First-principles data

a-InGaZnO$_4$ cooled at a rate of 3 × 10¹² K/s, Ga atom (bonded to 5 O; 3.55 Å from the defect) at interstitial H (charge -1; as a hydroxyl; nearest metals Zn at 2.3 Å, Zn at 2.6 Å, Zn at 2.6 Å, In at 2.7 Å and Zn at 2.9 Å) by HSE06 on r²SCAN geometries (remark: such values missed their lab check; a learned potential made the glass; metals trap two of the electrons, and in HSE06 such forms are almost never as stable as charge +1; includes a lasting rearrangement of the glass) → ⁷¹Ga NMR quadrupolar coupling parameter C_Q -12.9 MHz